Computed values

Pt5Sn (C2/m) | DFT-PBEsol | bulk modulus B: 246 GPa
Ba2CaAu (R3m) | PET-MAD-S 1.6 (machine-learned potential) | bulk modulus B: 13 GPa
Ti2Ni2Al (P4/mbm) | DFT-PBEsol | bulk modulus B: 162 GPa
Co5Cu3Al2 (Pm) | EAM (force field) | bulk modulus B: 103 GPa
Ti8Ni2CuAg (I4/mmm) | EAM (force field) | bulk modulus B: 104 GPa
CsLi2BiBr6 (R-3) | PET-OMat-S+D3(BJ) (machine-learned potential) | bulk modulus B: 13 GPa
Ba2NiCu (R3m) | DFT-PBEsol | bulk modulus B: 19 GPa
Ti2Ir2SiGe (P-6m2) | DFT-HSE06 | bulk modulus B: 227 GPa
Co4PtNi (Pmm2) | DFT-PBEsol | bulk modulus B: 242 GPa
Li3Hg2In3Se8 (P-4) | SevenNet-0 (machine-learned potential) | bulk modulus B: 31 GPa
ZnCd2Te3 (Cmc21) | PET-MAD-S 1.6 (machine-learned potential) | bulk modulus B: 41 GPa
FrSnBr3 (Pm-3m) | PET-MAD-S 1.6+D3(BJ) (machine-learned potential) | bulk modulus B: 24 GPa
Ag2Hg6BiSbO12 (R-3) | SevenNet-l3i5+D3(BJ) (machine-learned potential) | bulk modulus B: 54 GPa
Cd4ZnHgS6 (Cm) | PET-OMAD-S (machine-learned potential) | bulk modulus B: 62 GPa
cesium hexafluorostannate (Fm-3m) | DFT-r2SCAN | bulk modulus B: 16 GPa
PtAl4Ga (P4/mmm) | DFT-r2SCAN | bulk modulus B: 106 GPa